Computed values

According to DFT-PBE, ErHf4Fe5Sn5 [#160] (remark: 4f levels left out) has a theoretical gap between occupied and unoccupied bands at the sampled k-points (may overestimate the band gap, reported as 0 below 0.1 eV) of 0.00 eV.
According to PBE+U, BaCrAlO4 [#5] has a theoretical gap between occupied and unoccupied bands at the sampled k-points (may overestimate the band gap, reported as 0 below 0.1 eV) of 0.96 eV.
According to DFT-PBE, CoNi2Zr4P8 [#115] has a theoretical gap between occupied and unoccupied bands at the sampled k-points (may overestimate the band gap, reported as 0 below 0.1 eV) of 0.00 eV.
At the PBE+U level, TmGd2Ru [#62] (remark: 4f levels left out) shows a theoretical gap between occupied and unoccupied bands at the sampled k-points (may overestimate the band gap, reported as 0 below 0.1 eV) of 0.00 eV.
At the DFT-PBE level, Ti5VSn3 [#193] shows a theoretical gap between occupied and unoccupied bands at the sampled k-points (may overestimate the band gap, reported as 0 below 0.1 eV) of 0.00 eV.
At the PBE+U level, EuYPt [#62] shows a theoretical gap between occupied and unoccupied bands at the sampled k-points (may overestimate the band gap, reported as 0 below 0.1 eV) of 0.00 eV.
According to PBE+U, Mn9Zn3O16 [C2] has a theoretical gap between occupied and unoccupied bands at the sampled k-points (may overestimate the band gap, reported as 0 below 0.1 eV) of 1.28 eV.
At the DFT-r2SCAN level, Ir2Mn4O9 [P-3c1] shows a theoretical gap between occupied and unoccupied bands at the sampled k-points (may overestimate the band gap, reported as 0 below 0.1 eV) of 0.00 eV.